crystal  symmetry  system  expt.  method  remark  result
Ti3C2N  Immm  -  -  r²SCAN  -  bulk modulus K 276 GPa
CuGaSe2  P-4m2  -  -  the study of doping limits (r2SCAN, against HSE06's band edges)  -  n-type doping limit below the conduction band minimum 0.11 eV; Fermi-level limit for hole doping, measured upward from the top of the valence band -0.29 eV
Cr2Ga  I4/mmm  -  -  r²SCAN  -  bulk modulus K 98 GPa
Ho3SbO7  Cmcm  -  -  r²SCAN  -  density 8.48 g/cm3
Cr2AlC MAX phase  P63/mmc  -  linear thermal expansion coefficient 12.8 10⁻⁶/K (211 MAX phase, polycrystal, dilatometry)  PBEsol, quasi-harmonic to first order  -  average linear thermal expansion coefficient at 300 K (PBEsol) 7.4 ppm/K; mean linear CTE (300–1000 K, PBEsol) 8.9 ppm/K; mode-averaged Grüneisen parameter at 300 K calculated with the PBEsol functional 1.45; α_V B_T (300 K, PBEsol) 4.31 MPa/K
Ca7Ag16CuTe16  Cm  -  -  HSEsol  -  calculated electronic band gap 0.0 eV
CaHg2Bi  I4/mmm  -  -  r2SCAN+rVV10  -  crystal elongation from the Wulff construction 1; particle flatness (Wulff model) 1.035; Wulff area fraction of the main facet family 40 %; Wulff-shape surface energy Σγ_hkl A_hkl/ΣA_hkl 0.60 J/m2; 5 nm particle formation energy -0.345 eV per atom; particle sphericity from the Wulff construction 0.95
antiperovskite Ca3PbO  -  (100) slab  -  r2SCAN+rVV10  may be polar  specific surface energy 1.2 J/m2